| compound | space group | functional | computed widest gap in the density of states around E_F [eV] | computed E_LUMO − E_HOMO [eV] |
|---|---|---|---|---|
| monoclinic dibarium titanate | - | LAK | 4.852 | 4.852 |
| Cd4ZnSeTe4 | #119 | HSE06 | 1.474 | 1.474 |